GGA-PBE predicts that CInScZr (P-6m2, no. 187) (-3% biaxial strain in the (10-10) plane) has a theoretical energy band gap of 0.00 eV.